Relaxed structures from a DFT study of Cl at the coincidence interface of Ru(0001) with bcc Ta(110)

They can include metastable forms and reference structures, such as a clean host or a free molecule. Learned potentials proposed many of the starting structures, and made any amorphous part.

A periodic cell (ClRu84Ta40), relaxed in r2SCAN with the first 22 atoms held:
125
Lattice="-4.0563 7.0257 0 -6.7605 -7.0257 0 -0.5443 -0.341 24.4468" pbc="T T T"
Ta -5.84 -5.061 20.402
Ta -8.843 -3.606 20.443
Ta -6.482 -2.196 20.449
Ta -9.472 -0.865 20.43
Ta -4.063 -0.865 20.43
Ta -7.08 0.648 20.432
Ta -1.671 0.648 20.432
Ta -4.488 1.965 20.402
Ta -7.491 3.42 20.443
Ta -5.131 4.83 20.449
Ru -6.695 -4.581 22.696
Ru -5.197 -2.349 22.712
Ru -7.977 -2.241 22.729
Ru -2.569 -2.241 22.729
Ru -9.255 0.135 22.736
Ru -3.846 0.135 22.736
Ru -7.994 2.344 22.735
Ru -2.585 2.344 22.735
Ru -5.344 2.445 22.696
Ru -3.846 4.677 22.712
Ru -6.494 -0.021 22.759
Ru -1.085 -0.021 22.759
Ru -6.056 -5.846 0.417
Ru -7.44 -3.506 0.41
Ru -4.727 -3.528 0.405
Ru -8.775 -1.159 0.411
Ru -6.056 -1.193 0.414
Ru -3.367 -1.16 0.411
Ru -7.388 1.157 0.432
Ru -4.705 1.182 0.417
Ru -1.979 1.157 0.433
Ru -6.089 3.52 0.412
Ru -3.376 3.498 0.404
Ru -4.702 5.833 0.417
Ru -6.082 -4.292 2.513
Ru -7.429 -1.957 2.51
Ru -4.718 -1.964 2.508
Ru -2.022 -1.957 2.506
Ru -8.773 0.385 2.513
Ru -6.066 0.376 2.516
Ru -3.367 0.384 2.513
Ru -0.656 0.375 2.519
Ru -7.43 2.724 2.512
Ru -4.73 2.734 2.515
Ru -2.022 2.724 2.511
Ru -3.363 5.061 2.508
Ru -6.085 -5.864 4.64
Ru -7.438 -3.525 4.649
Ru -4.737 -3.524 4.65
Ru -3.387 -1.182 4.648
Ru -7.441 1.158 4.647
Ru -4.737 1.16 4.644
Ru -2.031 1.159 4.641
Ru -3.385 3.501 4.644
Ru -4.734 5.843 4.645
Ru -8.791 -1.181 4.651
Ru -6.087 -1.181 4.651
Ru -6.09 3.499 4.651
Ru -6.092 -4.313 6.787
Ru -7.442 -1.975 6.782
Ru -4.751 -1.963 6.784
Ru -2.035 -1.972 6.768
Ru -8.805 0.372 6.79
Ru -6.111 0.383 6.786
Ru -3.401 0.374 6.779
Ru -0.693 0.383 6.777
Ru -7.457 2.72 6.791
Ru -4.741 2.716 6.784
Ru -2.04 2.72 6.782
Ru -3.389 5.06 6.776
Ru -6.122 -5.884 8.898
Ru -7.443 -3.548 8.884
Ru -4.759 -3.515 8.891
Ru -8.784 -1.199 8.886
Ru -6.119 -1.171 8.897
Ru -3.395 -1.195 8.854
Ru -7.489 1.167 8.894
Ru -4.782 1.151 8.887
Ru -2.074 1.153 8.866
Ru -6.097 3.471 8.88
Ru -3.406 3.499 8.88
Ru -4.747 5.857 8.861
Ru -2.038 -1.983 10.881
Ru -3.387 5.123 10.946
Ru -6.053 -4.366 11.03
Ru -7.399 -2.061 11.032
Ru -4.747 -1.898 11.001
Ru -8.873 0.313 11.046
Ru -3.463 0.34 10.985
Ru -6.207 0.441 11.049
Ru -4.718 2.669 11.033
Ru -2.071 2.715 10.981
Ru -7.488 2.775 11.049
Ru -0.779 0.41 11.056
Ta -2.964 -1.29 13.223
Ta -3.051 3.916 13.211
Ta -7.277 -4.318 13.333
Ta -5.027 -2.921 13.348
Ta -8.358 1.414 13.342
Ta -5.992 2.763 13.325
Ta -7.837 -1.335 13.388
Ta -10.675 -0.061 13.354
Ta -5.458 -0.017 13.396
Ta -2.941 1.308 13.357
Cl -5.004 4.904 13.621
Ta -5.858 -4.995 15.747
Ta -7.521 3.454 15.743
Ta -8.773 -3.623 15.774
Ta -6.414 -2.168 15.766
Ta -9.336 -0.783 15.765
Ta -4.014 -0.75 15.772
Ta -1.528 0.618 15.765
Ta -6.944 0.661 15.771
Ta -4.496 2.042 15.755
Ta -5.055 4.837 15.908
Ta -7.347 -4.317 18.071
Ta -4.955 -2.88 18.081
Ta -7.909 -1.507 18.087
Ta -2.536 -1.494 18.128
Ta -10.907 -0.092 18.083
Ta -5.506 -0.069 18.088
Ta -8.457 1.326 18.081
Ta -3.045 1.317 18.09
Ta -6.011 2.728 18.069
Ta -3.572 4.118 18.131

A periodic cell (ClRu83Ta40), relaxed in r2SCAN with the first 22 atoms held:
124
Lattice="-4.0563 7.0257 0 -6.7605 -7.0257 0 -0.5443 -0.341 24.4468" pbc="T T T"
Ta -5.84 -5.061 20.402
Ta -8.843 -3.606 20.443
Ta -6.482 -2.196 20.449
Ta -9.472 -0.865 20.43
Ta -4.063 -0.865 20.43
Ta -7.08 0.648 20.432
Ta -1.671 0.648 20.432
Ta -4.488 1.965 20.402
Ta -7.491 3.42 20.443
Ta -5.131 4.83 20.449
Ru -6.695 -4.581 22.696
Ru -5.197 -2.349 22.712
Ru -7.977 -2.241 22.729
Ru -2.569 -2.241 22.729
Ru -9.255 0.135 22.736
Ru -3.846 0.135 22.736
Ru -7.994 2.344 22.735
Ru -2.585 2.344 22.735
Ru -5.344 2.445 22.696
Ru -3.846 4.677 22.712
Ru -6.494 -0.021 22.759
Ru -1.085 -0.021 22.759
Ru -6.057 -5.843 0.424
Ru -7.441 -3.503 0.415
Ru -4.728 -3.527 0.413
Ru -8.774 -1.158 0.419
Ru -6.057 -1.191 0.422
Ru -3.367 -1.158 0.42
Ru -7.389 1.16 0.444
Ru -4.705 1.182 0.427
Ru -1.981 1.159 0.445
Ru -6.09 3.522 0.421
Ru -3.376 3.498 0.413
Ru -4.705 5.835 0.426
Ru -6.083 -4.289 2.531
Ru -7.43 -1.955 2.534
Ru -4.718 -1.963 2.523
Ru -2.024 -1.956 2.526
Ru -8.775 0.389 2.528
Ru -6.069 0.378 2.533
Ru -3.368 0.387 2.528
Ru -0.659 0.38 2.531
Ru -7.434 2.726 2.53
Ru -4.733 2.736 2.531
Ru -2.024 2.727 2.525
Ru -3.367 5.064 2.52
Ru -6.092 -5.86 4.662
Ru -7.443 -3.525 4.669
Ru -4.741 -3.52 4.689
Ru -8.795 -1.176 4.671
Ru -6.088 -1.179 4.669
Ru -3.386 -1.179 4.67
Ru -7.442 1.163 4.683
Ru -4.736 1.166 4.668
Ru -2.038 1.162 4.67
Ru -6.092 3.502 4.681
Ru -3.389 3.504 4.674
Ru -4.74 5.848 4.667
Ru -6.094 -4.309 6.815
Ru -7.447 -1.961 6.809
Ru -4.748 -1.963 6.817
Ru -2.041 -1.968 6.806
Ru -8.812 0.382 6.807
Ru -6.106 0.379 6.815
Ru -3.4 0.373 6.819
Ru -0.702 0.385 6.808
Ru -7.465 2.722 6.828
Ru -4.742 2.717 6.821
Ru -2.049 2.725 6.813
Ru -3.402 5.06 6.795
Ru -6.134 -5.877 8.919
Ru -7.458 -3.536 8.868
Ru -8.793 -1.19 8.865
Ru -6.123 -1.169 8.901
Ru -3.385 -1.201 8.905
Ru -7.483 1.143 8.94
Ru -4.772 1.136 8.927
Ru -2.08 1.18 8.927
Ru -6.101 3.474 8.913
Ru -3.406 3.525 8.918
Ru -4.769 5.851 8.905
Ru -4.785 -3.504 8.956
Ru -8.846 0.271 11.019
Ru -6.031 4.979 11.02
Ru -3.416 5.149 11.036
Ru -4.713 -1.89 11.096
Ru -3.463 0.322 11.063
Ru -0.809 0.396 11.082
Ru -6.177 0.474 11.136
Ru -4.697 2.649 11.073
Ru -7.462 2.756 11.06
Ru -2.116 2.752 11.097
Ru -5.927 -4.531 11.199
Cl -7.212 -2.614 11.373
Ta -7.905 -1.382 13.313
Ta -7.328 -4.299 13.422
Ta -4.822 -2.944 13.42
Ta -2.504 -1.393 13.375
Ta -10.743 -0.087 13.382
Ta -5.327 -0.108 13.404
Ta -8.32 1.333 13.369
Ta -2.952 1.38 13.366
Ta -5.972 2.769 13.351
Ta -3.557 4.122 13.364
Ta -5.847 -4.983 15.75
Ta -8.83 -3.587 15.734
Ta -6.415 -2.173 15.716
Ta -9.363 -0.773 15.722
Ta -3.958 -0.779 15.737
Ta -1.509 0.627 15.749
Ta -4.507 2.053 15.738
Ta -7.452 3.431 15.737
Ta -5.048 4.854 15.733
Ta -6.919 0.612 15.752
Ta -7.359 -4.307 18.055
Ta -4.953 -2.885 18.071
Ta -7.91 -1.508 18.067
Ta -2.498 -1.503 18.071
Ta -10.899 -0.078 18.066
Ta -5.495 -0.082 18.069
Ta -8.453 1.321 18.079
Ta -3.045 1.321 18.076
Ta -6.006 2.72 18.055
Ta -3.598 4.139 18.068

A slab (ClRu84Ta40), relaxed in r2SCAN with the first 22 atoms held:
125
Lattice="-4.0563 7.0257 0 -6.7605 -7.0257 0 0 0 34.99" pbc="T T F"
Ta -5.84 -5.061 13.443
Ta -4.488 1.965 13.443
Ta -6.482 -2.196 13.49
Ta -9.472 -0.865 13.47
Ta -4.063 -0.865 13.47
Ta -7.08 0.648 13.472
Ta -1.671 0.648 13.472
Ta -7.491 3.42 13.483
Ta -2.083 3.42 13.483
Ta -5.131 4.83 13.49
Ru -6.695 -4.581 15.737
Ru -5.344 2.445 15.737
Ru -5.197 -2.349 15.753
Ru -7.977 -2.241 15.77
Ru -2.569 -2.241 15.77
Ru -6.494 -0.021 15.8
Ru -1.085 -0.021 15.8
Ru -9.255 0.135 15.776
Ru -3.846 0.135 15.776
Ru -7.994 2.344 15.776
Ru -2.585 2.344 15.776
Ru -3.846 4.677 15.753
Cl -4.97 5.123 4.644
Ta -7.412 -4.307 6.497
Ta -4.978 -2.913 6.508
Ta -7.946 -1.487 6.532
Ta -2.632 -1.473 6.46
Ta -5.506 -0.114 6.498
Ta -0.085 -0.06 6.468
Ta -8.49 1.312 6.487
Ta -3.075 1.311 6.518
Ta -6.071 2.669 6.503
Ta -3.539 4.074 6.454
Ta -5.11 4.818 8.715
Ta -5.912 -5.014 8.761
Ta -3.482 -3.612 8.755
Ta -6.463 -2.212 8.789
Ta -9.444 -0.802 8.764
Ta -4.045 -0.799 8.792
Ta -7.006 0.596 8.759
Ta -1.586 0.601 8.76
Ta -4.569 2.011 8.763
Ta -2.12 3.406 8.785
Ta -7.386 -4.326 11.095
Ta -4.974 -2.9 11.11
Ta -7.952 -1.519 11.11
Ta -2.528 -1.52 11.102
Ta -5.533 -0.096 11.115
Ta -0.121 -0.101 11.101
Ta -8.488 1.304 11.114
Ta -3.078 1.305 11.101
Ta -6.04 2.703 11.084
Ta -3.639 4.125 11.101
Ru -6.587 -6.182 17.916
Ru -5.257 -3.866 17.905
Ru -7.969 -3.842 17.912
Ru -9.304 -1.495 17.91
Ru -6.586 -1.531 17.915
Ru -3.895 -1.496 17.91
Ru -7.917 0.821 17.933
Ru -5.235 0.844 17.916
Ru -2.509 0.821 17.933
Ru -6.617 3.184 17.913
Ru -3.905 3.16 17.904
Ru -5.234 5.495 17.916
Ru -6.602 -4.624 20.021
Ru -7.949 -2.289 20.017
Ru -5.237 -2.296 20.016
Ru -2.541 -2.289 20.017
Ru -6.585 0.045 20.026
Ru -1.177 0.045 20.026
Ru -9.294 0.053 20.022
Ru -3.886 0.053 20.022
Ru -7.95 2.392 20.02
Ru -5.25 2.401 20.021
Ru -2.541 2.392 20.019
Ru -3.885 4.73 20.015
Ru -6.593 -6.193 22.156
Ru -7.947 -3.853 22.162
Ru -5.243 -3.851 22.161
Ru -9.299 -1.509 22.158
Ru -6.593 -1.511 22.156
Ru -3.891 -1.509 22.158
Ru -7.945 0.831 22.157
Ru -5.24 0.833 22.156
Ru -2.537 0.831 22.157
Ru -6.595 3.173 22.162
Ru -3.891 3.174 22.161
Ru -5.24 5.515 22.156
Ru -6.594 -4.631 24.305
Ru -7.946 -2.29 24.304
Ru -5.241 -2.289 24.304
Ru -2.537 -2.29 24.304
Ru -9.297 0.052 24.304
Ru -6.594 0.052 24.304
Ru -3.889 0.052 24.304
Ru -1.186 0.052 24.304
Ru -7.946 2.394 24.304
Ru -5.242 2.394 24.305
Ru -2.538 2.394 24.304
Ru -3.889 4.737 24.304
Ru -6.595 -6.193 26.437
Ru -7.947 -3.851 26.439
Ru -5.242 -3.851 26.437
Ru -9.298 -1.508 26.439
Ru -6.594 -1.51 26.439
Ru -3.89 -1.508 26.439
Ru -7.946 0.832 26.439
Ru -5.243 0.833 26.437
Ru -2.538 0.833 26.439
Ru -6.595 3.175 26.439
Ru -3.89 3.174 26.437
Ru -5.242 5.516 26.439
Ru -6.594 -4.631 28.482
Ru -7.947 -2.29 28.483
Ru -5.243 -2.289 28.483
Ru -2.538 -2.29 28.483
Ru -9.301 0.051 28.483
Ru -6.595 0.051 28.483
Ru -3.892 0.051 28.483
Ru -1.187 0.051 28.482
Ru -7.947 2.393 28.483
Ru -5.242 2.394 28.482
Ru -2.538 2.393 28.483
Ru -3.891 4.736 28.483

A slab (ClRu84Ta40), relaxed in r2SCAN with the first 22 atoms held:
125
Lattice="-4.0563 7.0257 0 -6.7605 -7.0257 0 0 0 34.99" pbc="T T F"
Ta -5.84 -5.061 13.443
Ta -4.488 1.965 13.443
Ta -6.482 -2.196 13.49
Ta -9.472 -0.865 13.47
Ta -4.063 -0.865 13.47
Ta -7.08 0.648 13.472
Ta -1.671 0.648 13.472
Ta -7.491 3.42 13.483
Ta -2.083 3.42 13.483
Ta -5.131 4.83 13.49
Ru -6.695 -4.581 15.737
Ru -5.344 2.445 15.737
Ru -5.197 -2.349 15.753
Ru -7.977 -2.241 15.77
Ru -2.569 -2.241 15.77
Ru -6.494 -0.021 15.8
Ru -1.085 -0.021 15.8
Ru -9.255 0.135 15.776
Ru -3.846 0.135 15.776
Ru -7.994 2.344 15.776
Ru -2.585 2.344 15.776
Ru -3.846 4.677 15.753
Ta -7.412 -4.319 6.499
Ta -4.973 -2.915 6.499
Ta -7.948 -1.506 6.504
Ta -2.54 -1.506 6.504
Ta -5.511 -0.104 6.498
Ta -0.103 -0.104 6.499
Ta -8.49 1.303 6.502
Ta -3.082 1.303 6.502
Ta -6.06 2.707 6.499
Ta -3.621 4.111 6.499
Ta -5.919 -5.018 8.765
Ta -3.484 -3.614 8.759
Ta -6.462 -2.211 8.764
Ta -9.44 -0.806 8.764
Ta -4.032 -0.806 8.764
Ta -7.001 0.597 8.765
Ta -1.593 0.597 8.765
Ta -4.566 2.007 8.765
Ta -2.132 3.411 8.759
Ta -5.11 4.814 8.764
Ta -7.392 -4.326 11.09
Ta -4.983 -2.902 11.107
Ta -7.942 -1.519 11.109
Ta -2.534 -1.519 11.108
Ta -5.527 -0.098 11.108
Ta -0.119 -0.098 11.108
Ta -8.488 1.304 11.11
Ta -3.08 1.304 11.111
Ta -6.04 2.7 11.09
Ta -3.631 4.124 11.107
Ru -6.586 -6.182 17.915
Ru -5.257 -3.865 17.905
Ru -7.969 -3.842 17.913
Ru -9.303 -1.496 17.91
Ru -6.585 -1.531 17.916
Ru -3.895 -1.496 17.911
Ru -7.916 0.821 17.932
Ru -5.234 0.844 17.915
Ru -2.508 0.821 17.933
Ru -6.617 3.184 17.912
Ru -3.905 3.16 17.904
Ru -5.233 5.495 17.915
Ru -6.601 -4.625 20.021
Ru -7.95 -2.289 20.017
Ru -5.237 -2.296 20.015
Ru -2.541 -2.288 20.018
Ru -6.585 0.044 20.026
Ru -1.177 0.044 20.027
Ru -9.294 0.052 20.022
Ru -3.885 0.052 20.023
Ru -7.949 2.392 20.019
Ru -5.25 2.401 20.021
Ru -2.541 2.392 20.018
Ru -3.885 4.731 20.015
Ru -6.592 -6.193 22.156
Ru -7.947 -3.853 22.16
Ru -5.242 -3.852 22.161
Ru -9.298 -1.509 22.158
Ru -6.592 -1.51 22.156
Ru -3.89 -1.509 22.159
Ru -7.943 0.832 22.157
Ru -5.242 0.834 22.157
Ru -2.536 0.832 22.156
Ru -6.595 3.17 22.162
Ru -3.892 3.174 22.16
Ru -5.241 5.514 22.154
Ru -6.592 -4.63 24.301
Ru -7.945 -2.289 24.299
Ru -5.24 -2.288 24.297
Ru -2.538 -2.292 24.305
Ru -9.294 0.052 24.305
Ru -6.595 0.05 24.313
Ru -3.89 0.051 24.305
Ru -1.185 0.053 24.3
Ru -7.948 2.394 24.312
Ru -5.239 2.396 24.313
Ru -2.539 2.394 24.298
Ru -3.889 4.735 24.299
Ru -6.591 -6.19 26.432
Ru -7.948 -3.855 26.443
Ru -5.247 -3.844 26.443
Ru -9.3 -1.508 26.44
Ru -6.59 -1.519 26.444
Ru -3.892 -1.51 26.44
Ru -7.953 0.83 26.441
Ru -5.237 0.829 26.435
Ru -2.539 0.837 26.436
Ru -6.594 3.18 26.437
Ru -3.881 3.177 26.44
Ru -5.239 5.513 26.435
Ru -6.612 -4.634 28.479
Ru -7.956 -2.301 28.476
Ru -5.239 -2.289 28.48
Ru -2.538 -2.251 28.475
Ru -9.334 0.029 28.477
Ru -6.591 0.05 28.496
Ru -3.86 0.03 28.476
Ru -1.186 0.053 28.481
Ru -7.942 2.401 28.498
Ru -5.247 2.391 28.494
Ru -2.516 2.394 28.482
Ru -3.881 4.749 28.479
Cl -6.586 1.617 30.431

A slab (ClRu83Ta40), relaxed in r2SCAN with the first 22 atoms held:
124
Lattice="-4.0563 7.0257 0 -6.7605 -7.0257 0 0 0 34.99" pbc="T T F"
Ta -5.84 -5.061 13.443
Ta -4.488 1.965 13.443
Ta -6.482 -2.196 13.49
Ta -9.472 -0.865 13.47
Ta -4.063 -0.865 13.47
Ta -7.08 0.648 13.472
Ta -1.671 0.648 13.472
Ta -7.491 3.42 13.483
Ta -2.083 3.42 13.483
Ta -5.131 4.83 13.49
Ru -6.695 -4.581 15.737
Ru -5.344 2.445 15.737
Ru -5.197 -2.349 15.753
Ru -7.977 -2.241 15.77
Ru -2.569 -2.241 15.77
Ru -6.494 -0.021 15.8
Ru -1.085 -0.021 15.8
Ru -9.255 0.135 15.776
Ru -3.846 0.135 15.776
Ru -7.994 2.344 15.776
Ru -2.585 2.344 15.776
Ru -3.846 4.677 15.753
Cl -6.601 -2.516 4.645
Ta -7.433 -4.366 6.468
Ta -4.884 -2.951 6.457
Ta -8.035 -1.471 6.458
Ta -2.538 -1.511 6.512
Ta -5.503 -0.071 6.502
Ta -8.498 1.292 6.518
Ta -3.085 1.289 6.487
Ta -6.067 2.714 6.499
Ta -3.627 4.088 6.528
Ta -4.161 6.907 6.495
Ta -6.465 -2.218 8.715
Ta -5.928 -5.024 8.76
Ta -9.454 -0.803 8.789
Ta -4.035 -0.812 8.761
Ta -7.001 0.591 8.762
Ta -1.602 0.59 8.761
Ta -4.564 2.006 8.759
Ta -7.529 3.401 8.788
Ta -2.13 3.405 8.758
Ta -5.111 4.813 8.789
Ta -7.392 -4.323 11.083
Ta -4.991 -2.903 11.1
Ta -7.937 -1.522 11.104
Ta -2.544 -1.522 11.111
Ta -5.528 -0.102 11.102
Ta -0.125 -0.098 11.113
Ta -8.491 1.302 11.101
Ta -3.081 1.304 11.114
Ta -6.035 2.697 11.097
Ta -3.623 4.122 11.108
Ru -6.587 -6.182 17.917
Ru -5.256 -3.866 17.905
Ru -7.97 -3.84 17.908
Ru -9.302 -1.496 17.905
Ru -6.588 -1.533 17.911
Ru -3.894 -1.495 17.912
Ru -7.917 0.821 17.934
Ru -5.234 0.844 17.917
Ru -2.508 0.82 17.935
Ru -6.618 3.183 17.913
Ru -3.905 3.159 17.905
Ru -5.233 5.496 17.916
Ru -6.6 -4.624 20.018
Ru -7.949 -2.29 20.03
Ru -5.237 -2.297 20.013
Ru -2.541 -2.291 20.015
Ru -6.586 0.043 20.024
Ru -1.176 0.044 20.028
Ru -9.292 0.052 20.019
Ru -3.886 0.053 20.022
Ru -7.951 2.39 20.023
Ru -5.249 2.401 20.021
Ru -2.54 2.393 20.017
Ru -3.883 4.729 20.013
Ru -6.59 -6.193 22.155
Ru -7.944 -3.855 22.159
Ru -5.243 -3.853 22.177
Ru -9.298 -1.509 22.156
Ru -6.593 -1.513 22.155
Ru -3.889 -1.51 22.157
Ru -7.944 0.829 22.172
Ru -5.24 0.833 22.155
Ru -2.537 0.829 22.156
Ru -6.594 3.171 22.161
Ru -3.89 3.173 22.174
Ru -5.24 5.514 22.154
Ru -6.6 -4.631 24.302
Ru -7.944 -2.292 24.313
Ru -5.246 -2.285 24.303
Ru -2.539 -2.293 24.295
Ru -9.297 0.041 24.3
Ru -6.591 0.041 24.304
Ru -3.891 0.048 24.301
Ru -1.183 0.048 24.306
Ru -7.946 2.391 24.31
Ru -5.24 2.391 24.301
Ru -2.53 2.4 24.3
Ru -3.881 4.739 24.3
Ru -6.6 -6.201 26.431
Ru -7.938 -3.816 26.438
Ru -5.245 -3.849 26.433
Ru -9.256 -1.523 26.445
Ru -3.877 -1.504 26.439
Ru -7.943 0.823 26.434
Ru -5.236 0.837 26.431
Ru -2.535 0.832 26.419
Ru -6.594 3.167 26.432
Ru -3.886 3.176 26.431
Ru -5.254 5.506 26.43
Ru -6.633 -1.533 26.453
Ru -6.574 -4.685 28.458
Ru -5.218 -2.278 28.459
Ru -2.539 -2.294 28.475
Ru -1.209 0.033 28.467
Ru -9.339 0.085 28.462
Ru -6.561 0.07 28.464
Ru -3.854 0.093 28.47
Ru -7.932 2.396 28.492
Ru -5.265 2.36 28.482
Ru -2.532 2.363 28.455
Ru -3.9 4.766 28.453

A slab (ClRu84Ta40), relaxed in r2SCAN with the first 22 atoms held:
125
Lattice="-4.0563 7.0257 0 -6.7605 -7.0257 0 0 0 34.99" pbc="T T F"
Ta -5.84 -5.061 13.443
Ta -4.488 1.965 13.443
Ta -6.482 -2.196 13.49
Ta -9.472 -0.865 13.47
Ta -4.063 -0.865 13.47
Ta -7.08 0.648 13.472
Ta -1.671 0.648 13.472
Ta -7.491 3.42 13.483
Ta -2.083 3.42 13.483
Ta -5.131 4.83 13.49
Ru -6.695 -4.581 15.737
Ru -5.344 2.445 15.737
Ru -5.197 -2.349 15.753
Ru -7.977 -2.241 15.77
Ru -2.569 -2.241 15.77
Ru -6.494 -0.021 15.8
Ru -1.085 -0.021 15.8
Ru -9.255 0.135 15.776
Ru -3.846 0.135 15.776
Ru -7.994 2.344 15.776
Ru -2.585 2.344 15.776
Ru -3.846 4.677 15.753
Ta -7.412 -4.319 6.499
Ta -4.973 -2.915 6.499
Ta -7.948 -1.505 6.504
Ta -2.54 -1.505 6.504
Ta -5.511 -0.104 6.498
Ta -0.103 -0.104 6.499
Ta -8.49 1.303 6.502
Ta -3.082 1.303 6.502
Ta -6.059 2.707 6.499
Ta -3.621 4.111 6.499
Ta -5.918 -5.018 8.765
Ta -3.484 -3.614 8.759
Ta -6.462 -2.211 8.764
Ta -9.44 -0.806 8.764
Ta -4.032 -0.806 8.764
Ta -7.001 0.597 8.765
Ta -1.593 0.597 8.765
Ta -4.566 2.008 8.765
Ta -2.132 3.412 8.759
Ta -5.11 4.815 8.764
Ta -7.392 -4.325 11.09
Ta -4.983 -2.902 11.107
Ta -7.942 -1.518 11.109
Ta -2.534 -1.518 11.108
Ta -5.527 -0.098 11.108
Ta -0.119 -0.098 11.108
Ta -8.488 1.304 11.11
Ta -3.08 1.305 11.111
Ta -6.04 2.7 11.09
Ta -3.631 4.124 11.107
Ru -6.587 -6.182 17.916
Ru -5.257 -3.866 17.904
Ru -7.969 -3.842 17.913
Ru -9.303 -1.495 17.911
Ru -6.585 -1.53 17.917
Ru -3.894 -1.495 17.911
Ru -7.917 0.82 17.933
Ru -5.234 0.843 17.916
Ru -2.509 0.821 17.933
Ru -6.618 3.184 17.908
Ru -3.904 3.16 17.905
Ru -5.233 5.496 17.916
Ru -6.601 -4.626 20.022
Ru -7.949 -2.29 20.018
Ru -5.237 -2.296 20.014
Ru -2.54 -2.29 20.017
Ru -6.584 0.043 20.024
Ru -1.177 0.045 20.029
Ru -9.294 0.053 20.023
Ru -3.884 0.053 20.025
Ru -7.948 2.392 20.019
Ru -5.25 2.401 20.021
Ru -2.54 2.391 20.021
Ru -3.884 4.73 20.013
Ru -6.592 -6.193 22.156
Ru -7.946 -3.854 22.161
Ru -5.241 -3.854 22.163
Ru -9.298 -1.509 22.157
Ru -6.591 -1.512 22.154
Ru -3.888 -1.51 22.159
Ru -7.944 0.832 22.159
Ru -5.239 0.835 22.156
Ru -2.535 0.831 22.158
Ru -6.593 3.173 22.156
Ru -3.891 3.173 22.162
Ru -5.241 5.513 22.157
Ru -6.589 -4.631 24.306
Ru -7.944 -2.29 24.298
Ru -5.239 -2.29 24.296
Ru -2.536 -2.29 24.309
Ru -3.89 0.049 24.309
Ru -1.184 0.047 24.307
Ru -9.293 0.052 24.304
Ru -6.593 0.052 24.297
Ru -7.945 2.393 24.31
Ru -5.24 2.394 24.311
Ru -2.539 2.396 24.306
Ru -3.889 4.736 24.297
Ru -6.595 -6.194 26.434
Ru -7.945 -3.854 26.437
Ru -5.244 -3.855 26.442
Ru -9.297 -1.508 26.44
Ru -6.592 -1.511 26.439
Ru -3.886 -1.503 26.445
Ru -7.949 0.831 26.442
Ru -5.236 0.829 26.442
Ru -2.534 0.834 26.432
Ru -6.593 3.174 26.42
Ru -3.885 3.171 26.445
Ru -5.242 5.519 26.446
Ru -6.606 -4.634 28.478
Ru -7.947 -2.296 28.481
Ru -5.274 -2.269 28.472
Ru -2.538 -2.274 28.506
Ru -9.306 0.045 28.478
Ru -6.595 0.008 28.469
Ru -3.88 0.057 28.478
Ru -1.183 0.061 28.483
Ru -7.949 2.391 28.502
Ru -5.231 2.382 28.503
Ru -2.525 2.388 28.481
Ru -3.851 4.759 28.473
Cl -6.592 3.175 30.416
